formula & space group & case & theory & result \\
\hline
Ni3O4 & Fd-3m & - & DFT (PBE) & net magnetization 0.00 μ_B/atom \\
C$_2$N$_2$Ta$_3$W & Cm, no. 8 & - & PET-OMAD-S (machine-learned potential) & heat of formation -0.80 eV atom⁻¹ \\
AsNb$_2$O$_{10}$Ta & Pm, no. 6 & - & PET-MAD-S 1.6 (machine-learned potential) & volume 13.3 Å^3/atom \\
SSeW & P-6m2, no. 187 & +2% biaxial (0001) strain at constant perpendicular cell length & DFT (r2SCAN) & hole effective mass m$_h$* harmonically averaged over directions 0.629 m₀ \\